Calculated properties

anatase (O2Ti), Cu atom occupying a Ti lattice site, charge -2, spin 1/2, about C2v symmetry, nucleus: Cu with 6 O at 1.95 to 2.32 Å, part of the defect and with the most spin | PBEsol on HSE06 geometries (remark: transition-metal guests' couplings missed their lab check; the orbital term is left out, and may be large) | ⁶³Cu anisotropic hyperfine constant b (A∥ = a + 2b): -222 MHz